Calculated properties

[rVV10] Sn4HfS2Se8 (P3m1): elastic constant C13 = 17.20 GPa, elastic constant C33 = 34.64 GPa, elastic constant C44 = 9.24 GPa, Poisson's ratio (Hill average) = 0.274
[SCAN+rVV10] AgLuFr2Br6 (I4/mmm), substitutional I on the Br site, 1/18 substitution (remark: doubtful: it includes the strain energy of another functional's geometry): substitution energy = 0.67 eV
[r2SCAN+rVV10] Zn4CdSe2Te3 (Cm), substitutional Sb on the Te site (next to 3 Cd and 1 Zn), 1/9 substitution (remark: doubtful: the moment doesn't fit the electron count, so bands are partly filled on this k-mesh): calculated gap between filled and empty levels = 0.000 eV
[GGA-PBEsol] Bi2O2Se (I4/mmm), substitutional Gd on the Bi site, 1/10 substitution: net spin moment of the cell = 7 μB, largest spin moment on one atom = 6.782 μB
[SG4] Sc5GeTe5(100) slab (C2/m), 18.1-Å-thick slab: density of states within about 0.2 eV of the Fermi level = 0.401 states/eV per atom
[PBEsol+DMFT] CoPTe (Pmn21), neutral antisite Te on the P sublattice, 24-site supercell: largest lasting moment of a d shell in the paramagnet = 0.133 μB, largest instantaneous moment of a d shell = 1.330 μB
[PBEsol+DMFT] Ni4Rh3, (001)-oriented film, film thickness ~12 Å, {100}-oriented with respect to the parent cubic axes, Co in place of the outermost Rh: largest lasting moment of a d shell in the paramagnet = 1.781 μB, largest instantaneous moment of a d shell = 1.930 μB
[r²SCAN] Ni3Pt3Fe2 (F222), neutral vacancy on the Pt sublattice (next to 4 Fe, 6 Ni and 2 Pt), 32-site supercell: mean outward shift of the defect site's first shell of neighbours = -0.055 Å, largest shift of a host atom = 0.130 Å